Simulation summary

SevenNet-l3i5 (machine-learned potential) predicts that the (10$\bar{1}$0) trigonal Au$_{7}$Ag$_{2}$ surface in P$\bar{3}$1m, No. 162 (8.6 Å film) has a surface formation energy of 0.97 J m-2. PBEsol gives the (110) tetragonal Nb$_{2}$Rh$_{3}$Zn surface in P4/mmm, No. 123 (6.1 Å film) a work function of 4.63 eV. HSE06 gives the (11$\bar{2}$0) rhombohedral Zn$_{4}$SSe$_{2}$Te surface in R3m, No. 160 (10.0 Å film) a calculated energy band gap of 2.50 eV. MEAM (force field) predicts that tetragonal MnFe$_{2}$Ni in P4mm, No. 99 has a lowest optical-branch frequency at the BZ center (negative for an imaginary mode) of 116.3 cm^-1.